DFT results

crystal	space group	system	functional	result
ordered Sr$_{1.5}$Ca$_{0.5}$Zn	P4/mmm, tetragonal	-	DFT-HSE06	density of states N(E) averaged over approximately E$_{F}$ ± 0.2 eV 0.734 states/eV per atom; G$_{VRH}$ 13.97 GPa; Young's modulus (Voigt–Reuss–Hill average) 33.82 GPa; elastic stiffness coefficient c$_{11}$ 40.57 GPa; elastic stiffness coefficient c$_{12}$ 7.54 GPa; elastic stiffness coefficient c$_{13}$ 11.41 GPa
LaAg$_{2}$As$_{2}$	P$\bar{3}$m1, trigonal	-	HSE12	density of states N(E) averaged over approximately E$_{F}$ ± 0.2 eV 0.450 states/eV per atom
NiRuMo$_{2}$	P4/mmm, tetragonal	-	DFT-HSE06	density of states N(E) averaged over approximately E$_{F}$ ± 0.2 eV 0.440 states/eV per atom; average Fermi velocity 6.764 10⁵ m/s
ZnRuTi$_{2}$	P4/mmm, tetragonal	+2% uniaxial strain along [001], other dimensions held	MS1	density of states N(E) averaged over approximately E$_{F}$ ± 0.2 eV 0.396 states/eV per atom; average Fermi velocity 3.052 10⁵ m/s; E(ε) − E(0) 2.659 meV/atom; uniaxial stress (+ tensile, − compressive) 3.699 GPa
PtTa$_{5}$	C2/m, monoclinic	-	AM05	density of states N(E) averaged over approximately E$_{F}$ ± 0.2 eV 0.665 states/eV per atom
Hf$_{3}$Si$_{2}$	P4/mbm, tetragonal	-0.5% biaxial strain in the (001) plane	vdW-DF-cx	density of states N(E) averaged over approximately E$_{F}$ ± 0.2 eV 0.710 states/eV per atom; E(ε) − E(0) 0.623 meV/atom; direction-averaged in-plane stress σ$_{ip}$ (positive for tension) -1.238 GPa
MoWTaHf	Pm, monoclinic	on the lattice of TiTaWMo	r2SCAN+rVV10	density of states N(E) averaged over approximately E$_{F}$ ± 0.2 eV 0.862 states/eV per atom; average Fermi velocity 4.841 10⁵ m/s
FeAlSr$_{6}$O$_{2}$	Fm$\bar{3}$m, cubic	-1% uniaxial strain along [111]	DFT (LDA)	density of states N(E) averaged over approximately E$_{F}$ ± 0.2 eV 1.237 states/eV per atom; spin polarization ratio near the Fermi energy -53.69 %; largest local magnetic moment (spin contribution) 2.776 μ_B